Formula  Space group  Case  Functional  ML-potential V_K hopping barrier E_mig for the easiest percolating pathway [eV]
KCu8Se8  Cmmm  ion: K, by: vacancy, directions: 1  a learned potential (on structures that it relaxed and DFT didn't)  0.59